Simulation summary

At the DFT-r2SCAN level, YNi4P2 in R-3m shows an Y 4d projected DOS at the Fermi level (states/eV per Y atom) of 0.41, a Ni 3d projected DOS at the Fermi level (states/eV per Ni atom) of 0.70 and a P 3p projected DOS at the Fermi level (states/eV per P atom) of 0.34.

At the r²SCAN+rVV10 level, CsAsCl6 in C2/c shows an E_form of -1.2 eV/atom.

At the DFT-r2SCAN level, ZnRu2U in No. 123 shows an average interband ε₂ between 800 and 2500 nm of 43.

According to DFT-r2SCAN, Os2Na2O7 in No. 74 has a DOS at the Fermi level of 0.21 per eV per atom.